Simulation summary

With PET-MAD-S 1.6 (machine-learned potential), we obtain for ScCsBr<sub>2</sub>Cl [P4/mmm, #123] a formation energy from the elements of -2.0 eV/atom.

Calculations on MoBaAsPO<sub>8</sub> [Cm, #8] with PW91 yield a volume per atom of 15 Å³/atom.

With PBE+D3, we obtain for a sheet of Bi2InSbTe6 (remark: doubtful) an electron affinity χ of 4.8 eV.

Calculations on C15 ZrV2 [Fd-3m] with DFT (PBEsol) yield a density of electronic states g(E) within roughly 0.4 eV on either side of the Fermi level of 1.701 states/eV per atom.

Calculations on a substitutional Sb impurity at the S site (Sb<sub>S</sub>) (site 1 of 2) in ordered InSe<sub>0.5</sub>S<sub>0.5</sub> [R3m, #160] (1 out of 8) with r2SCAN+rVV10 (remark: doubtful: it includes the strain energy of another functional's geometry) yield a substitution energy of 2.4 eV.

Calculations on a sheet of brucite MgH2O2 [P-3m1] (3 layers) with optB86b-vdW yield a calculated E<sub>g</sub> of 3.0 eV.

Calculations on a substitutional Al impurity at the Zn site (Al<sub>Zn</sub>) in Zn<sub>2</sub>Mg<sub>5</sub>O<sub>7</sub> [C2/m, #12] (1 out of 6) with r2SCAN meta-GGA yield a unit-cell edge length a of 9.477 angstrom, a unit-cell edge length b of 4.239 angstrom, a c-axis lattice parameter of 6.685 angstrom, a doped-site bond distance d<sub>avg</sub>, averaged over the 6 nearest neighbours of 1.971 angstrom and a per-atom volume change ΔV/V<sub>0</sub> of 0.834 %.

With HSE06 hybrid DFT, we obtain for ordered AlP<sub>0.5</sub>As<sub>0.5</sub> [P-4m2, #115] a calculated E<sub>g</sub> (direct) of 2.212 eV.

Calculations on the (110) surface of PdFe3 [Fm-3m] (8.3 Å film) with rVV10 yield a density of electronic states g(E) within roughly 0.2 eV on either side of the Fermi level of 1.008 states/eV per atom, a spin polarization near E<sub>F</sub> of -62.67 % and a max. atomic spin moment m<sub>s</sub> of 2.906 Bohr magnetons.

With DFT (PBEsol), we obtain for the (110) surface of SrCaTe2 [P4/mmm] (9.7 Å film) an electron affinity χ of 2.8 eV.

With DFT (PBEsol), we obtain for the CdAgSb (1 1 0) surface [F-43m, #216] (d<sub>slab</sub> = 6.9 Å) a WF of 4.6 eV.

With DFT (PBEsol), we obtain for the (110) surface of TaVC2 [P4/mmm] (10.8 Å film) a calculated E<sub>g</sub> of 0.0 eV.

Calculations on the InCuF<sub>4</sub> (1 0 0) surface [C2/m, #12] (d<sub>slab</sub> = 10.3 Å) with PET-MAD-S 1.6 (machine-learned potential) yield a surface energy of 1.0 J m-2.

With DFT-LDA, we obtain for Sn2SiGe3 [P3m1] a density of electronic states g(E) within roughly 0.4 eV on either side of the Fermi level of 0.064 states/eV per atom.

With MACE-MPA-0 (machine-learned potential), we obtain for AlGa5N6 [P31m] a polycrystalline transverse sound velocity of 4.309 km/s and a Debye temperature from elastic constants of 629.5 K.

Calculations on HfWO4 [Pc] with DFT (PBE) yield an average distance between Hf and its 7 nearest neighbours of 2.152 angstrom and an average distance between W and its 7 nearest neighbours of 2.093 angstrom.